Calculated properties

Q: What does r²SCAN give for Ga3Ir2Mg2 [No. 12]?
A: The mean atomic volume is 16.9 A^3/atom.

Q: What does r²SCAN give for WMnAl [I4mm]?
A: The mean atomic volume is 13.4 A^3/atom.

Task: estimate the r²SCAN result for RuScLaO6 [No. 149].
Answer: mean atomic volume 13.7 A^3/atom

Q: What does r2SCAN+rVV10 give for CdTlK2Cl5 [No. 71]?
A: The mean atomic volume is 29.8 A^3/atom.